Computed values

Q: What does HSE06 give for interstitial H in amorphous Sn-Zn oxide (Sn:Zn = 1:1) (remark: a learned potential made the glass; not checked against measurements; the RPA puts such levels lower in energy)?
A: The inter-sample SD of the (+1/-1) defect transition level from each charge state's minimum-energy site (non-hydride configurations excluded at q = -1) is 0.08 eV.